BN (F-43m, #216), defect pair of a S-for-N substitution and the H interstitial, charge +1, spin 1/2, about Cs symmetry, nucleus: B with 3 N at 1.52 to 1.54 Å and 1 S at 1.78 Å, 2.57 Å from the atom with the most spin by PBEsol on HSE06 geometries (remark: this charge is never the stable one) => isotropic hyperfine parameter a for ¹¹B 16.1 MHz, ¹¹B anisotropic hyperfine constant b (A∥ = a + 2b) 1.82 MHz, ¹¹B quadrupolar coupling constant CQ 0.91 MHz, atomic spin population (Voronoi partitioning) 0.030 electrons